NbWS2Se2 [Cm], sheet, 2 layers / PBE+D3(BJ) / WF: 5.7 eV